Compound & Space group & Case & Method & Remark & net magnetic moment μ [μB per atom] & observed \\
\hline
monoclinic Ca$_2$Fe$_2$SiO$_7$ & P2$_1$ & - & r2SCAN meta-GGA & - & 0.00 & - \\
tetragonal CdVO$_2$S & P4/mmm & - & DFT (PBE) & - & 0.17 & - \\
hexagonal Co$_4$InP & P$\bar{6}$m2 & - & DFT (PBE) & - & 0.52 & - \\
monoclinic MgCd$_2$CoO$_4$ & Cm & uniaxially strained by -4.5% along [001] & DFT (PBEsol) & - & 0.00 & - \\
trigonal Fe$_3$Mn$_6$GeSi$_2$ & P$\bar{3}$m1 & (0001) in-plane biaxial strain of -0.75% & DFT (PBEsol) & - & 0.54 & - \\
cubic CoPt & Pm$\bar{3}$m & - & DFT (PBEsol) & - & 1.16 & CoPt (L1_0, P4/mmm): saturation moment per atom = 0.95 μB (sample only partially ordered, neutron diffraction) \\
orthorhombic CrMn$_5$GaGe & Amm2 & +1.8% shear deformation between [001] and [010] & DFT (PBE) & doubtful & 0.82 & - \\
orthorhombic PdCo$_3$GeSi & Pmma & - & DFT (PBEsol) & - & 0.23 & - \\